F in place of one Sc atom 4.9 Å below the Al/Sc-terminated Al3Sc(111) surface, F relaxes off the site by r2SCAN+rVV10 on rescaled rev-vdW-DF2 geometries (remark: the same calculation in rev-vdW-DF2 missed its lab check on pure metals) -> formation energy of substitutional F on the Sc site relative to HF(g) − 1/2 H2(g) and Sc(s) 2.51 eV